{"formula": "monoclinic AgAl4Mg", "sg": "#12", "case": "+0.8% biaxial strain in the (001) plane", "xc": "LDA", "average DOS within approximately ±0.2 eV of the Fermi level [states/eV per atom]": 0.372}
{"formula": "tetragonal Au3BaGe", "sg": "#107", "xc": "optB88-vdW", "average DOS within approximately ±0.2 eV of the Fermi level [states/eV per atom]": 0.423}
{"formula": "rhombohedral Al5AsN2P2", "sg": "#160", "case": "-1% uniaxial strain along [1-100]", "xc": "r²SCAN", "average DOS within approximately ±0.2 eV of the Fermi level [states/eV per atom]": 0.029, "ΔE vs. the undeformed cell [meV/atom]": 0.643, "stress along the uniaxial loading direction (positive for tension) [GPa]": -1.296}
{"formula": "tetragonal AlY2Zn", "sg": "#123", "xc": "vdW-DF3-opt1", "average DOS within approximately ±0.2 eV of the Fermi level [states/eV per atom]": 0.606, "⟨v_F⟩ [10⁵ m/s]": 3.452, "energy relative to the Fm-3m phase [meV/atom]": -4.80}
{"formula": "cubic Mn4TaTi", "sg": "#216", "xc": "mBEEF", "remark": "doubtful", "average DOS within approximately ±0.2 eV of the Fermi level [states/eV per atom]": 0.642, "spin polarization P close to the Fermi level [%]": 30.35, "maximum site-projected spin moment [Bohr magnetons]": 1.805}
{"formula": "trigonal C5HfMo2Si2", "sg": "#156", "case": "on the lattice of TiMo2Si2C5", "xc": "vdW-DF3-opt2", "average DOS within approximately ±0.2 eV of the Fermi level [states/eV per atom]": 0.353}
{"formula": "tetragonal GaInSn2", "sg": "#123", "xc": "r2SCAN+D3(BJ)", "remark": "doubtful: it relaxed to a cell whose proportions differ from the given one's by over 8%", "average DOS within approximately ±0.2 eV of the Fermi level [states/eV per atom]": 0.425, "⟨v_F⟩ [10⁵ m/s]": 12.52}
{"formula": "LaGa3Al", "sg": "I4mm", "xc": "PBEsol", "average DOS within approximately ±0.2 eV of the Fermi level [states/eV per atom]": 0.376, "polarization-averaged intraband plasma energy [eV]": 4.910, "intraband plasma energy for polarisation parallel to the basal plane [eV]": 5.557, "Drude plasma frequency for light polarized along c [eV]": 3.250, "direction-averaged resistivity scaling figure of merit (ρ_0λ) [10⁻¹⁶ Ω m²]": 16.15, "resistivity–mean free path product in the basal plane [10⁻¹⁶ Ω m²]": 13.20}
{"formula": "hexagonal AlInTi4", "sg": "#187", "xc": "HSE06", "average DOS within approximately ±0.2 eV of the Fermi level [states/eV per atom]": 0.707}
{"formula": "tetragonal AlNi2Pd", "sg": "#123", "case": "at 2.5 GPa", "xc": "revTPSS", "average DOS within approximately ±0.2 eV of the Fermi level [states/eV per atom]": 0.728, "⟨v_F⟩ [10⁵ m/s]": 2.925, "spin polarization P close to the Fermi level [%]": -55.23, "maximum site-projected spin moment [Bohr magnetons]": 0.352}
{"formula": "tetragonal Cd2HfZn3", "sg": "#123", "xc": "WC", "average DOS within approximately ±0.2 eV of the Fermi level [states/eV per atom]": 0.312}
{"formula": "Pd3S", "sg": "Cmcm", "xc": "BEEF-vdW", "average DOS within approximately ±0.2 eV of the Fermi level [states/eV per atom]": 0.415}
{"formula": "trigonal AuLaSb", "sg": "#156", "xc": "LDA (VWN)", "average DOS within approximately ±0.2 eV of the Fermi level [states/eV per atom]": 0.601, "⟨v_F⟩ [10⁵ m/s]": 3.981}
{"formula": "orthorhombic AlCuTi2", "sg": "#38", "case": "on the lattice of Sc2CuAl", "xc": "r2SCAN+SOC", "average DOS within approximately ±0.2 eV of the Fermi level [states/eV per atom]": 1.315, "⟨v_F⟩ [10⁵ m/s]": 2.097}
{"formula": "hexagonal Hf3N", "sg": "#182", "xc": "WC", "average DOS within approximately ±0.2 eV of the Fermi level [states/eV per atom]": 0.423}
{"formula": "tetragonal MgRh2W", "sg": "#123", "xc": "r²SCAN", "average DOS within approximately ±0.2 eV of the Fermi level [states/eV per atom]": 0.587, "⟨v_F⟩ [10⁵ m/s]": 5.519}